DFT results

When the gas-phase dissociative ionization e⁻ + HSO2 → SO2⁺ + H + 2 e⁻ is calculated with ωB97M-V//ωB97X-D3(BJ) (remark: not checked against measurements), the thermochemical threshold at 0 K is 13.09 eV.